Computed values

Crystal; Symmetry; System; Theory; Remark; Result
4H-silicon carbide; -; pair made of a Be atom occupying a Si lattice site and F at an interstitial site (Be_{Si}–F_{i}), 4H polytype, charge 0, Cs symmetry, local vibrational mode: the only one; r²SCAN; may lie within the host's longitudinal optical band; "fractional contribution of the defect's beryllium atom to the kinetic energy of the mode 0.45; fraction of the mode's kinetic energy on a C atom 1.70 Å from the defect's Be atom 0.22; fraction of the mode's kinetic energy on a C atom 1.71 Å from the defect's Be atom 0.20; tilt of the defect Be atom's oscillation direction away from the c-axis 90 deg"
amorphous In-Ga mixed oxide with a molar In-to-Ga ratio of 1:1; -; "In atom (with a share of the trapped electrons; neighbours O at 2.14, 2.22, 2.23, 2.25 and 2.42 Å; nearest metal Ga at 2.64 Å; 2.36 Å from the defect) at an O vacancy holding one H (charge -1; as H on metal; the missing O was bonded to 3 In and 1 Ga; nearest metals Ga at 1.5 Å, In at 2.4 Å, In at 2.4 Å, In at 2.5 Å and Ga at 3.6 Å)"; HSE06 ΔSCF on r²SCAN geometries; "not checked against measurements; a learned potential made the glass; it may ionize in a larger cell; metals trap two of the electrons, and in HSE06 such forms are almost never as stable as charge +1; without the cell's charged background, about 0.2 eV higher per unit of positive charge"; In 3d BE shift vs. mean In BE of the defect-free film -0.55 eV
amorphous In-Zn mixed oxide with a molar In-to-Zn ratio of 1:1; -; "O atom (bonded to 1 In and 3 Zn; 2.92 Å from the defect) at interstitial H (charge -1; as H on metal; nearest metals Zn at 1.7 Å, Zn at 1.8 Å, Zn at 2.8 Å, Zn at 3.1 Å and In at 3.5 Å)"; LAK on r²SCAN geometries; "such values missed their lab check; a learned potential made the glass; usually not the lowest form at this charge; the sign means little, as η is near 1"; C_Q(¹⁷O) -2.47 MHz
InP; F-43m; In vacancy at the In core of the 90° Shockley partial, Burgers vector 1/6⟨112⟩, line along ⟨110⟩, glide plane (111), core structure: glide set, with the double-period reconstruction, one defect per 16.7 Å of line; HSE06 on r²SCAN geometries; "the same calculation in r2SCAN missed its lab check in Si; includes the potential of a charged line, which depends on the cell; a neighbour fills the vacancy at the core or in the bulk"; "binding energy to the dislocation (positive = attractive) at a Fermi level 0.82 eV above the VBM 2.30 eV; binding energy to the dislocation (positive = attractive) at a Fermi level 1.35 eV above the VBM 1.21 eV"
zero-bias junction of FE Hf0.5Zr0.5O2(001) (Pca2_1) with Ti-terminated TiN(111) on both sides; -; 8 cation planes thick, ordered alloy, rock-salt TiN strained to fit the film, abrupt single-domain model, polarization counted from cubic fluorite, with Ta in place of all the outermost cations and 1/2 O added for each outermost cation at its top interface; r²SCAN+rVV10; not checked against measurements; "Φ_Bn(P↑) − Φ_Bn(P↓), averaged over both interfaces 0.21 eV; [E(P↑) − E(P↓)]/A -0.55 J/m2; V_top for equally stable P↑ and P↓ states (first order) 0.55 V"
copper dialuminide (CuAl2); I4/mcm, #140; Y atom occupying a Cu lattice site (Y_{Cu}), rich limits from the elemental reference phases or the onset of spontaneous vacancy formation, neglecting secondary compound phases; optB86b-vdW on r²SCAN geometries; not checked against measurements; "dissolution energy of Y from bulk Y (Cu-rich) 2.01 eV; dissolution energy of Y from bulk Y (Al-rich) 1.53 eV"
dangling bond of O3≡Si• type near the SiO2/Si0.5Ge0.5(001) interface (Si0.5Ge0.5 strained to Si); -; 3.6 Å into the amorphous SiO2 from interface 2, total charge 0, reaction: Si-F + H2O → Si-OH + HF; HISS + transition-state theory with a kT/h prefactor; "one path at one site in one model; the products have a lower arrangement; not checked against measurements"; "log10 of the reverse-reaction rate per second with zero-point vibrational energy correction, 125 °C 5.5; log10 of the reverse-reaction rate per second with zero-point vibrational energy correction, 400 °C 8.7"
cubic BAs; F-43m; Fe on B's site, net spin 5 μB at charge 0 and 4 μB at charge -1; HSE; "the spin is unsure; such energies were too low in their lab check"; "photon energy of vertical emission on electron capture at charge 0, if radiative 1.24 eV; vertical photoionization energy for electron emission from charge state -1 1.32 eV; vertical photoluminescence energy for hole capture at charge -1 0.51 eV; vertical hole photoionization energy of the defect in charge state 0 0.59 eV"
bare wurtzite ZnO(10-10) surface; -; "surface Zn atom (bonded to 3 O, and to Cl of the adsorbate; 0.1 Å below the adsorbate-free surface's top heavy atom; one of 2 alike) beside intact adsorbed HfCl4, surface coverage 0.75 nm⁻²"; r²SCAN ΔSCF on r²SCAN+rVV10 geometries; "its lab check passed, but had no case like this; its calibration, in a metal, may not carry over"; Zn 2p3/2 core ionization energy (relative to the vacuum level of the surface with no adsorbate, calibrated using one experimental peak) 1027.11 eV
Au; Fm-3m; Ca on Au's site at the coherent twin boundary on (111), relative to its site in the bulk; RPBE on rescaled r²SCAN geometries (VASP); not checked against measurements; "segregation energy in a hexagonally stacked layer 0.0 Å from the fault centre -0.026 eV; segregation energy in a cubic-stacked layer 2.4 Å from the fault centre -0.023 eV"
α-cristobalite SiO2(101) surface with a single-silanol density of 4.9 nm⁻²; -; reaction O-H* + Co(acac)2 → O-Co(acac)* + Hacac (first ligand exchange), lateral cell area of 1.63 nm²; RPBE//r²SCAN+rVV10; not checked against measurements; desorption energy of the gaseous product -0.27 eV
hydrogen-terminated silicon (110) with one Si-H bond per top-layer atom; -; "etch step (*Si)(*SiH)Si(OH)2 + HF(g) → (*SiH)SiF(OH)2 + *SiH (HF breaking the Si-Si back bond; once the site has reacted with 1 H2O), 1.25 nm² slab model"; RPBE//r²SCAN+rVV10; r2SCAN+rVV10 missed its lab check on barriers; "E_a (from the adsorbed state) 1.51 eV; ΔE‡ measured from the separated reactants 1.23 eV; activation energy of the reverse reaction 3.23 eV"